Simulation summary

Task: estimate the rVV10 result for CCl₃F₃Si (C2/m).
Answer: hole conductivity effective mass (directional harmonic mean) 2.441 m_0

Task: estimate the rVV10 result for urea phase IV (CH₄N₂O) (under an applied pressure of 2 GPa).
Answer: hole conductivity effective mass (directional harmonic mean) 3.791 m_0

Q: What does r2SCAN give for Cs₂CoSeSF (Cm) (under uniaxial strain of +2% in the [112̄0] direction, other dimensions fixed) (remark: doubtful)?
A: The hole conductivity effective mass (directional harmonic mean) is 2.051 m_0.

Q: What does r²SCAN+D4 give for C₇H₄F₂Se (P2₁/m) (under an applied pressure of 1 GPa)?
A: The hole conductivity effective mass (directional harmonic mean) is 0.690 m_0.

Q: What does HISS give for NiCo2HfO6 (R3) (+1.6% biaxial strain in the (0001) plane)?
A: The hole conductivity effective mass (directional harmonic mean) is 6.056 m_0 and the maximum local spin moment is 1.751 μ_B.

Q: What does r2SCAN give for LiLuCl₄ (I4₁/a) ((100) in-plane biaxial strain of -1.2%) (remark: doubtful)?
A: The hole conductivity effective mass (directional harmonic mean) is 1.951 m_0.

Task: estimate the r²SCAN+D4 result for C2H8N2 (P21/c) (at 3 GPa) (remark: doubtful).
Answer: hole conductivity effective mass (directional harmonic mean) 1.053 m_0

Q: What does PBEsol give for CdAlInS2Te2 (C2)?
A: The hole conductivity effective mass (directional harmonic mean) is 0.295 m_0.

Task: estimate the r2SCAN result for GeSe2 (I-42d) (at 4 GPa).
Answer: hole conductivity effective mass (directional harmonic mean) 0.360 m_0

Q: What does r²SCAN+rVV10 give for K₅AgO₂Se (P4/mmm) (ε_[001] = +1%, uniaxial) (remark: doubtful)?
A: The hole conductivity effective mass (directional harmonic mean) is 2.256 m_0.

Task: estimate the r2SCAN result for Pb2CuWO6 (C2/m) (remark: doubtful).
Answer: hole conductivity effective mass (directional harmonic mean) 0.669 m_0

Task: estimate the PBEsol result for PbLa2Nb2O9 (I4/mmm) (on the lattice of BaLa2Nb2O9).
Answer: hole conductivity effective mass (directional harmonic mean) 1.081 m_0

Task: estimate the r²SCAN+D3(BJ)-ATM result for C₆H₈FNSe₂ (P4₁).
Answer: hole conductivity effective mass (directional harmonic mean) 2.571 m_0

Task: estimate the r2SCAN result for C4H4N8O2 (P21/c) (-1.2% uniaxial strain along [001]).
Answer: hole conductivity effective mass (directional harmonic mean) 3.245 m_0

Q: What does AM05 give for CuGa2PS2 (I-4m2)?
A: The hole conductivity effective mass (directional harmonic mean) is 0.302 m_0.

Q: What does PBEsol give for ordered Sc₀.₆₂₅Ga₀.₃₇₅N (Cmmm)?
A: The hole conductivity effective mass (directional harmonic mean) is 0.297 m_0 and the relative energy E_rel (reference: P2/m ordering) is 11.76 meV/atom.

Task: estimate the PBEsol result for Zn2AlPN4 (I-4).
Answer: hole conductivity effective mass (directional harmonic mean) 1.143 m_0, Voigt–Reuss–Hill shear modulus 109.7 GPa, Young's modulus E in the Hill approximation 278.0 GPa, single-crystal elastic constant C11 292.0 GPa and single-crystal elastic constant C12 142.3 GPa

Task: estimate the GLLB-SC result for Al₄ZrGeS₁₀ (Amm2) ((100) in-plane biaxial strain of -0.5%).
Answer: hole conductivity effective mass (directional harmonic mean) 0.591 m_0

Task: estimate the PBEsol result for Y₃ScO₆ (R3) (ε_[0001] = +1.6%, uniaxial) (remark: doubtful).
Answer: hole conductivity effective mass (directional harmonic mean) 2.519 m_0

Q: What does r2SCAN give for ordered Ga₀.₃₇₅Al₀.₆₂₅Sb₀.₈₇₅As₀.₁₂₅ (R3m)?
A: The hole conductivity effective mass (directional harmonic mean) is 0.146 m_0.

Q: What does optB88-vdW give for Pb2Zn2SSe3 (R3m)?
A: The hole conductivity effective mass (directional harmonic mean) is 0.586 m_0.

Q: What does LDA give for LiAlSnPbO₆ (R3) (remark: doubtful)?
A: The hole conductivity effective mass (directional harmonic mean) is 1.982 m_0.

Task: estimate the PBEsol result for cubic calcium metasilicate perovskite (ε_biax = -2.25% in the (001) plane, all other strains zero).
Answer: hole conductivity effective mass (directional harmonic mean) 0.865 m_0, strain energy Es 16.63 meV/atom and mean biaxial stress (tension positive) -13.87 GPa

Task: estimate the HLE17 result for C18H12P4 (P-1) (at 2 GPa).
Answer: hole conductivity effective mass (directional harmonic mean) 1.017 m_0